Simulation summary

Compound & Space group & Case & Method & Remark & Result \\
\hline
MoAgPO$_{4}$F$_{2}$ & P$\bar{1}$ & - & r²SCAN+rVV10 & - & maximum magnetic moment on an individual atom 0.59 μB; spontaneous magnetization 0.00 T; energy of the lowest non-ferromagnetic order relative to the ferromagnetic state -69 meV per magnetic atom \\
Hf3ZrCrFeAl6 & P3m1 & double counting: fixed, bands: pbesol, kelvin: 300 & PBEsol+DMFT at 300 K with a fixed double counting & - & proportion of states on the magnetic ions at the poorer edge of the DMFT band gap, defined as 0 if the gap is absent or set by a broad band 0.00 % \\
TiCu$_{2}$O$_{4}$ & Imma & - & DFT-r2SCAN & - & mass per unit volume 5.41 g/cm3; decomposition energy ΔE$_{d}$ (compound minus competing phases) 117 meV atom⁻¹; atomisation energy per atom 5.15 eV/atom; total density of states (TDOS) at E$_{F}$ 0.22 per eV per atom \\
Co$_{2}$Y$_{2}$Se$_{5}$ & P$\bar{4}$m2 & - & r²SCAN+rVV10 & - & maximum magnetic moment on an individual atom 2.29 μB; spontaneous magnetization 0.00 T; energy of the lowest non-ferromagnetic order relative to the ferromagnetic state -142 meV per magnetic atom \\
Pd$_{3}$S$_{4}$ & Fd$\bar{3}$m & - & DFT-r2SCAN & - & magnetic moment per atom 0.0 μ_B/atom \\
Na$_{21}$CaZr$_{12}$O$_{37}$N & Cm & - & derived from DFT (r²SCAN) & - & band gap of the r2SCAN starting point for G0W0 3.01 eV \\
NaFe4N4 & I4/m & - & DFT-r2SCAN & - & magnetic moment per atom 0.0 μ_B/atom \\
AlBe$_{5}$Ni$_{12}$Si$_{6}$ & P3 & (11$\bar{2}$0) surface, no spin & DFT-r2SCAN & - & surface energy γ 2.3 J m-2 \\
h-yttrium orthoferrite & P6$_{3}$cm & - & DFT-r2SCAN & - & elastic shear modulus 74 GPa; Young modulus 194 GPa \\
Ti$_{2}$MnO$_{6}$ & I4$_{1}$/amd & - & DFT-HSE06 & - & formation energy per atom -2.6 eV/atom \\
Pt$_{4}$Ge & P4/nmm & - & DFT-r2SCAN & - & formation energy per atom -0.3 eV/atom \\
ZnFeOCl3 & P21 & - & the RPA on the spins' coupling (on r²SCAN+U's orbitals) & - & E$_{AFM}$ − E$_{FM}$ (RPA) -193 meV per magnetic atom \\
Zr2Fe3Al & P63/mmc & - & DFT-PBEsol & - & formation energy per atom -0.4 eV/atom \\
Fe2MoO6 & R3m & - & DFT-HSE06 & - & computed smallest direct gap 3.46 eV \\
ZIS & I$\bar{4}$ & - & DFT-r2SCAN & - & formation energy per atom -0.8 eV/atom \\
CaZnUO5 & C2/c & - & DFT-r2SCAN & - & computed smallest direct gap 1.91 eV \\
Sn$_{2}$MnTi$_{6}$ & P$\bar{6}$2m & - & DFT-r2SCAN & - & formation energy per atom -0.3 eV/atom \\
V$_{3}$Ca$_{5}$O$_{13}$ & P6$_{3}$/m & - & DFT-r2SCAN & - & average volume per atom 14 Å^3/atom \\
Cr2Ru2O11 & R-3c & - & r²SCAN+U+rVV10 & - & maximum magnetic moment on an individual atom 1.05 μB; spontaneous magnetization 0.00 T; energy of the lowest non-ferromagnetic order relative to the ferromagnetic state -167 meV per magnetic atom \\
VAl$_{2}$O$_{4}$ & Imma & (001) surface & DFT-r2SCAN & may be polar & surface energy γ 1.8 J m-2 \\
W$_{3}$Al$_{2}$N$_{6}$ & Cmcm & (001) surface & DFT-r2SCAN & - & surface energy γ 2.0 J m-2 \\
AuFeSr$_{2}$S$_{4}$ & P4$_{2}$/mmc & - & DFT-r2SCAN & - & formation energy per atom -1.4 eV/atom \\
barium monoferrite & P6$_{3}$ & - & r²SCAN, at 0 K, by one route & - & spontaneous polarization P$_{s}$ 0.8 μC cm⁻² \\
Mn3SiSe5 & C222 & - & r²SCAN+rVV10 & - & computed E$_{g}$ 1.9 eV \\